## HfTa2 in Fd-3m, in the HfV2 lattice
PET-MAD-S 1.6 (machine-learned potential) results
lowest optical phonon at the zone centre (negative if imaginary): 93.43 cm⁻¹

## Pb2HfZrO6 in I4/m
SevenNet-0 (machine-learned potential) results
lowest optical phonon at the zone centre (negative if imaginary): -89.09 cm⁻¹

## YSn3 in Fm-3m, in the YCd3 lattice
SevenNet-0 (machine-learned potential) results
lowest optical phonon at the zone centre (negative if imaginary): 57.87 cm⁻¹

## LiZr2NiIn in Cmmm
DFT-PBE results
lowest optical phonon at the zone centre (negative if imaginary): 82.12 cm⁻¹

## TaAg in Cmmm
DFT-PBE results
lowest optical phonon at the zone centre (negative if imaginary): -32.20 cm⁻¹

## InGaAlN3 in P3m1
SevenNet-l3i5 (machine-learned potential) results
lowest optical phonon at the zone centre (negative if imaginary): 58.21 cm⁻¹

## Cd2AsBr in P3m1
DFT-PBEsol results
lowest optical phonon at the zone centre (negative if imaginary): 30.87 cm⁻¹

## RuRhTi2 in P4/mmm
PET-OMat-S (machine-learned potential) results
lowest optical phonon at the zone centre (negative if imaginary): 125.0 cm⁻¹

## NiAuSn8 in C222
SevenNet-l3i5 (machine-learned potential) results
lowest optical phonon at the zone centre (negative if imaginary): 30.13 cm⁻¹

## MgHg3S2Se2 in P3m1
PET-OMAD-S (machine-learned potential) results
lowest optical phonon at the zone centre (negative if imaginary): 16.15 cm⁻¹

## Pd5ZnSe in P4/mmm, in the Pd5CdSe lattice
MACE-MPA-0 (machine-learned potential) results
lowest optical phonon at the zone centre (negative if imaginary): 69.24 cm⁻¹

## AgCuHgI4 in P222, under biaxial strain of +2.4% in the (100) plane, other dimensions fixed
DFT-PBE results
lowest optical phonon at the zone centre (negative if imaginary): 26.22 cm⁻¹

## tantalum phosphide in P-6m2
DFT-PBEsol results
lowest optical phonon at the zone centre (negative if imaginary): 346.9 cm⁻¹

## InSc2N3 in Immm
PET-OMat-S (machine-learned potential) results
lowest optical phonon at the zone centre (negative if imaginary): 137.4 cm⁻¹

## Pt2NCl in P-4m2, -1.6% (001) biaxial strain
DFT-PBEsol results
lowest optical phonon at the zone centre (negative if imaginary): 100.9 cm⁻¹

## K2AgCoF6 in Fm-3m
PET-OMat-S (machine-learned potential) results
lowest optical phonon at the zone centre (negative if imaginary): -59.34 cm⁻¹